Computed values

* Cd5PbSe6 (space group C2/m): HSE06 (remark: doubtful: it includes the strain energy of another functional's geometry) energy of mixing ΔE_mix (reference states: PbSe and CdSe, both in space group Fm-3m) -35.58 meV per atom